DFT results

At the r2SCAN ΔSCF level, an O atom (neighbours Zn at 1.95 Å (which has 4 O), In at 2.07 Å (5 O), In at 2.08 Å (4 O); 2.57 Å from the defect) at an O vacancy holding two H (charge 0; as two H on metals; the missing O was bonded to 2 In, 1 Ga and 1 Zn; nearest metals Ga at 1.7 Å, Zn at 2.0 Å, In at 2.2 Å, In at 2.6 Å and Zn at 3.3 Å) in amorphous phase of InGaZnO4 (3 K/ps quench) (remark: not checked against measurements; a learned potential made the glass) shows a core-level O 1s binding-energy shift (relative to its element's mean in the defect-free film) of 0.08 eV.